HCl_ads → Cl_ads + H_ads on Ni₂Al₃(101̄1), Al-terminated was studied in RPBE//rev-vdW-DF2 (remark: not checked against measurements), where its reaction energy (each species adsorbed separately) equals -2.14 eV.
The reaction Ti-O + NH3 → Ti-NH2 + H-O of one molecule with one Ti-O bond in SrTiO₃ glass (Ti–O scission at a site chosen as representative, 1.83 Å bond, target Ti bound to 5 O, leaving-group O shared by 2 Ti and 2 Sr at 90°, 94° and 129° to the cleaved bond) was studied in PBE0-D3(BJ) on r2SCAN+rVV10 geometries (remark: the same calculation in r2SCAN+rVV10 missed its lab check on reaction energies; a learned potential made the glass; other bonds change too; the search is unsure in glasses with a metal; the attacked bond doesn't fully break), where its reaction energy (from the free gas and the empty glass, negative if favourable) equals 0.96 eV.
Within rev-vdW-DF2, the reaction H2* → 2 H* on Si-terminated tetragonal WSi2(112) precovered with 12.1 Si per nm² (1.24 nm² cell) (remark: not checked against measurements; the surface itself rearranges) is found to have a reaction energy (each species adsorbed separately) of -0.45 eV.
The reaction Ge-Se + HCl → Ge-Cl + H-Se of one molecule with one Ge-Se bond in amorphous GeSe (at one 2.48 Å bond picked for a low product, with the attacked Ge bonded to 2 Se and 2 Ge, and the leaving Se to 2 Ge at an angle of 86° to the bond) was studied in PBE0-D3(BJ) on r2SCAN+rVV10 geometries (remark: the same calculation in r2SCAN+rVV10 missed its lab check on reaction energies; a learned potential made the glass; other bonds change too; the molecule splits at another bond first), where its reaction energy (from the free gas and the empty glass, negative if favourable) equals -0.22 eV.
CHC(O)CHC(O)O* → CC(O)CHC(O)O* + H* on Pt(111) was studied in r2SCAN+rVV10//rev-vdW-DF2 (remark: not checked against measurements), where its reaction energy (each species adsorbed separately) equals -0.06 eV.
bond scission in Ta(CH₃O)₅(NH₃)* to give Ta(CH₃O)₄(NH₃)* and CH₃O* on the N-terminated ε-TaN(101̄1) slab was studied in optB88-vdW//rev-vdW-DF2 (remark: this method puts whole depositions too far uphill), where its reaction energy (each species adsorbed separately) equals -1.60 eV.
the reaction HfCp(NH)Cl2* → Hf(HCl)CpNCl* on Hf/N-terminated HfN(100) was studied in rev-vdW-DF2 (remark: this method puts whole depositions too far uphill), where its reaction energy (each species adsorbed separately) equals 3.01 eV.
CHC(CH)N* dissociation to CHCCH* + N* on the CoSi₂(110) surface exposing both Co and Si was studied in r2SCAN+rVV10//rev-vdW-DF2 (remark: not checked against measurements), where its reaction energy (each species adsorbed separately) equals 1.45 eV.
the surface reaction CH₃CH₂OH_ads → CH₃CHOH_ads + H_ads on Ru(0001) with 2.9 × 10¹⁴ cm⁻² of preadsorbed PF₃ (simulation cell of 1.02 nm² in the surface plane) was studied in rev-vdW-DF2 (remark: not checked against measurements), where its reaction energy (each species adsorbed separately) equals -0.10 eV.
The reaction Si-H + H2S → Si-SH + H2 of one molecule with one Si-H bond in a-SiC:H with 42 at.% H (modeled as Si₄₀C₄₄H₆₀) (one representative 1.51 Å bond, attacked Si coordinated by 1 H and 3 C, leaving H by 1 Si) was studied in r2SCAN on r2SCAN+rVV10 geometries (remark: the same calculation in r2SCAN+rVV10 missed its lab check on reaction energies; the glass is a bond-switching model), where its reaction energy (from the free gas and the empty glass, with the by-product removed to the gas, negative if favourable) equals 0.81 eV.
The ligand transfer F* + SiF2Cl2 → Cl* + SiF3Cl, which hands Cl to a top La atom (originally bonded to 9 F) on LaF3(0001) (1.33 nm² cell) was studied in r2SCAN+rVV10 (remark: not checked against measurements; other bonds change too), where its reaction energy (from the most strongly bound state found to the separated products) equals 0.86 eV.
fluorine abstraction from adsorbed Al(N(CH₃)₂)3F by the aluminum/ruthenium-terminated (110) face of RuAl to leave Al(N(CH₃)₂)3 and F on the surface was studied in optB88-vdW//rev-vdW-DF2 (remark: this method puts whole depositions too far uphill), where its reaction energy (each species adsorbed separately) equals 0.42 eV.
adsorbed CH₃CH(CH₃)NH → adsorbed CH₃CH(CH₃)N + adsorbed H on θ-CuAl₂(101) with Al/Cu termination was studied in optB88-vdW//rev-vdW-DF2 (remark: not checked against measurements), where its reaction energy (each species adsorbed separately) equals -0.07 eV.
Within rev-vdW-DF2, the cleavage of one H atom from adsorbed SiHCH₃ to form SiCH₃* and H* on the Sc/Si termination of ScSi(010) (axes chosen so that c < a < b) (remark: not checked against measurements) is found to have a reaction energy (each species adsorbed separately) of -0.17 eV.
The etch step (*Si)CH3 + *Si-H → *Si-*Si + CH4(g) (CH4 leaving, with a neighbour's H; once the site has reacted with 2 H2) on H-covered 4H-SiC(0001̄) with one adatom bound to each topmost C (periodic slab with a lateral area of 0.98 nm²) was studied in RPBE//r2SCAN+rVV10 (remark: r2SCAN+rVV10 missed its lab check on desorption; may include the relief of strain in an etched pit; on the hexagonally stacked one of this polytype's two terraces; other bonds change too), where its reaction energy (to the separated products) equals -1.65 eV and its desorption energy of the gaseous product equals -0.08 eV.
The reaction CH3* + H* → CH4(g) (recombinative desorption) at facing atoms of two dimer rows (Ge-CH3 and Sn-H) on H-terminated Ge(001)-(2×1) except at the reaction site (2.56 nm² slab cell) was studied in RPBE//r2SCAN+rVV10 (remark: not checked against measurements), where its reaction energy (to the separated products) equals 0.52 eV, its reaction energy (to the adsorbed products, before desorption) equals 0.63 eV and its desorption energy of the gaseous product equals -0.11 eV.